First-principles data

Within r2SCAN on r2SCAN+rVV10 geometries, a Cl atom (in Cl3Hf; bonded to Hf) of the adsorbed product of the step HfCl4 → HfCl3* + Cl* on bare Mo(110) (coverage 0.89 per nm²) (remark: the product may have lower forms) is found to have a Bader charge of Cl (ground state) of -0.64 e.

Within BEEF-vdW on rescaled rev-vdW-DF2 geometries, one Ru atom replacing one Si atom 1.9 Å under the Si-terminated (10-12) face of NbSi2 (remark: the same calculation in rev-vdW-DF2 missed its lab check on pure metals) is found to have a substitution energy (Ru taken from solid Ru, Si returned to solid Si) of 1.28 eV and a segregation energy (from the like site 4.1 Å deep, negative if this site is favored) of -0.55 eV.